Within binary-encounter-Bethe (BEB) theory on G0W0 levels//ωB97X-D3(BJ), gaseous Nb(OH)4 (name: tetrahydroxoniobium) (remark: not checked against measurements) is found to have an electron-impact ionization rate coefficient (Maxwellian electrons, kT = 2 eV) of 5.2e-16 m³/s, an electron-impact ionization rate coefficient (Maxwellian electrons, kT = 3 eV) of 3.2e-15 m³/s, an electron-impact ionization rate coefficient (Maxwellian electrons, kT = 5 eV) of 1.8e-14 m³/s and an electron-impact ionization rate coefficient (Maxwellian electrons, kT = 10 eV) of 9.1e-14 m³/s.
Within binary-encounter-Bethe (BEB) theory on Hartree-Fock orbitals with an ωB97M-V threshold, gaseous Zr(vinyl)(NMe2)3 (name: tris(dimethylamido)(vinyl)zirconium) (remark: not checked against measurements) is found to have an electron-impact ionization rate coefficient (Maxwellian electrons, kT = 2 eV) of 1.4e-15 m³/s, an electron-impact ionization rate coefficient (Maxwellian electrons, kT = 3 eV) of 8.8e-15 m³/s, an electron-impact ionization rate coefficient (Maxwellian electrons, kT = 5 eV) of 4.9e-14 m³/s and an electron-impact ionization rate coefficient (Maxwellian electrons, kT = 10 eV) of 2.3e-13 m³/s.
Within binary-encounter-Bethe (BEB) theory on Hartree-Fock orbitals with an ωB97M-V threshold, gaseous SbH(NHMe)2 (name: hydridobis(methylamido)antimony) (remark: not checked against measurements) is found to have an electron-impact ionization rate coefficient (Maxwellian electrons, kT = 2 eV) of 6.4e-16 m³/s, an electron-impact ionization rate coefficient (Maxwellian electrons, kT = 3 eV) of 4.3e-15 m³/s and an electron-impact ionization rate coefficient (Maxwellian electrons, kT = 5 eV) of 2.4e-14 m³/s.
Within binary-encounter-Bethe (BEB) theory on G0W0 levels//ωB97X-D3(BJ), gaseous Ta(CF3)F4 (name: tetrafluoro(trifluoromethyl)tantalum) (remark: not checked against measurements) is found to have an electron-impact ionization rate coefficient (Maxwellian electrons, kT = 2 eV) of 3.5e-17 m³/s, an electron-impact ionization rate coefficient (Maxwellian electrons, kT = 3 eV) of 5.6e-16 m³/s, an electron-impact ionization rate coefficient (Maxwellian electrons, kT = 5 eV) of 6.4e-15 m³/s and an electron-impact ionization rate coefficient (Maxwellian electrons, kT = 10 eV) of 5.2e-14 m³/s.
gaseous YMe2(OH) (name: hydroxodimethylyttrium) was studied in binary-encounter-Bethe (BEB) theory on G0W0 levels//ωB97X-D3(BJ) (remark: not checked against measurements), where its electron-impact ionization rate coefficient (Maxwellian electrons, kT = 2 eV) equals 7e-16 m³/s, its electron-impact ionization rate coefficient (Maxwellian electrons, kT = 3 eV) equals 4.6e-15 m³/s, its electron-impact ionization rate coefficient (Maxwellian electrons, kT = 5 eV) equals 2.5e-14 m³/s and its electron-impact ionization rate coefficient (Maxwellian electrons, kT = 10 eV) equals 1.1e-13 m³/s.
gaseous Hf(NMe2)2(OMe) (name: bis(dimethylamido)(methoxo)hafnium) was studied in binary-encounter-Bethe (BEB) theory on G0W0 levels//ωB97X-D3(BJ) (remark: not checked against measurements), where its electron-impact ionization rate coefficient (Maxwellian electrons, kT = 2 eV) equals 2.4e-15 m³/s, its electron-impact ionization rate coefficient (Maxwellian electrons, kT = 3 eV) equals 1.1e-14 m³/s, its electron-impact ionization rate coefficient (Maxwellian electrons, kT = 5 eV) equals 5.1e-14 m³/s and its electron-impact ionization rate coefficient (Maxwellian electrons, kT = 10 eV) equals 2.2e-13 m³/s.
gaseous SiOFBr (name: bromofluorooxosilicon) was studied in binary-encounter-Bethe (BEB) theory on G0W0 levels//ωB97X-D3(BJ) (remark: not checked against measurements), where its electron-impact ionization rate coefficient (Maxwellian electrons, kT = 2 eV) equals 1.1e-16 m³/s, its electron-impact ionization rate coefficient (Maxwellian electrons, kT = 3 eV) equals 1.2e-15 m³/s, its electron-impact ionization rate coefficient (Maxwellian electrons, kT = 5 eV) equals 9.3e-15 m³/s and its electron-impact ionization rate coefficient (Maxwellian electrons, kT = 10 eV) equals 5.4e-14 m³/s.
gaseous IrF (name: iridium monofluoride) was studied in binary-encounter-Bethe (BEB) theory on G0W0 levels//ωB97X-D3(BJ) (remark: not checked against measurements), where its electron-impact ionization rate coefficient (Maxwellian electrons, kT = 2 eV) equals 3.9e-16 m³/s, its electron-impact ionization rate coefficient (Maxwellian electrons, kT = 3 eV) equals 2.7e-15 m³/s, its electron-impact ionization rate coefficient (Maxwellian electrons, kT = 5 eV) equals 1.5e-14 m³/s and its electron-impact ionization rate coefficient (Maxwellian electrons, kT = 10 eV) equals 6.5e-14 m³/s.
Within binary-encounter-Bethe (BEB) theory on G0W0 levels//ωB97X-D3(BJ), gaseous TaCl4(O2CH) (name: tetrachloro(formato)tantalum) (remark: not checked against measurements) is found to have an electron-impact ionization rate coefficient (Maxwellian electrons, kT = 2 eV) of 3.2e-16 m³/s, an electron-impact ionization rate coefficient (Maxwellian electrons, kT = 3 eV) of 3.4e-15 m³/s, an electron-impact ionization rate coefficient (Maxwellian electrons, kT = 5 eV) of 2.6e-14 m³/s and an electron-impact ionization rate coefficient (Maxwellian electrons, kT = 10 eV) of 1.5e-13 m³/s.
Within binary-encounter-Bethe (BEB) theory on G0W0 levels//ωB97X-D3(BJ), gaseous GaF3(PMe3) (name: trifluoro(trimethylphosphine)gallium) (remark: not checked against measurements) is found to have an electron-impact ionization rate coefficient (Maxwellian electrons, kT = 2 eV) of 1.4e-16 m³/s, an electron-impact ionization rate coefficient (Maxwellian electrons, kT = 3 eV) of 1.7e-15 m³/s, an electron-impact ionization rate coefficient (Maxwellian electrons, kT = 5 eV) of 1.5e-14 m³/s and an electron-impact ionization rate coefficient (Maxwellian electrons, kT = 10 eV) of 9.9e-14 m³/s.
gaseous SeH(SiMe3) (name: hydrido(trimethylsilyl)selenium) was studied in binary-encounter-Bethe (BEB) theory on G0W0 levels//ωB97X-D3(BJ) (remark: not checked against measurements), where its electron-impact ionization rate coefficient (Maxwellian electrons, kT = 2 eV) equals 6.3e-16 m³/s, its electron-impact ionization rate coefficient (Maxwellian electrons, kT = 3 eV) equals 4.7e-15 m³/s, its electron-impact ionization rate coefficient (Maxwellian electrons, kT = 5 eV) equals 2.9e-14 m³/s and its electron-impact ionization rate coefficient (Maxwellian electrons, kT = 10 eV) equals 1.4e-13 m³/s.
gaseous ScEt3 (name: triethylscandium) was studied in binary-encounter-Bethe (BEB) theory on G0W0 levels//ωB97X-D3(BJ) (remark: not checked against measurements), where its electron-impact ionization rate coefficient (Maxwellian electrons, kT = 2 eV) equals 1.2e-15 m³/s, its electron-impact ionization rate coefficient (Maxwellian electrons, kT = 3 eV) equals 7.6e-15 m³/s, its electron-impact ionization rate coefficient (Maxwellian electrons, kT = 5 eV) equals 4e-14 m³/s and its electron-impact ionization rate coefficient (Maxwellian electrons, kT = 10 eV) equals 1.8e-13 m³/s.